DFT-PBEsol predicts that FePt3 in I4/mmm has a density of states within about 0.2 eV of the Fermi energy of 1.106 states/eV per atom, a mean Fermi speed of 2.777 10⁵ m/s, a spin polarisation near the Fermi level of -7.38 %, a max. atomic spin moment m_s of 3.075 μ_B and an orbital magnetic moment of the most magnetic element of 0.094 μ_B. As measured, FePt3 (Pm-3m) has an ordered moment of 3.3 μB (for Fe).
DFT-r2SCAN gives Sc2AuS in Cmcm (keeping the Sc2CuS lattice) a ⟨d_NN⟩ of 2.551 Å and an average of the 9 shortest interatomic distances from the Au site of 2.816 Å.